Within PET-OMat-S (machine-learned potential), Al₂Ga₃InN₆ [Cm] (-3% biaxial strain in the (001) plane) is found to have an average volume per atom of 12 Å³/atom.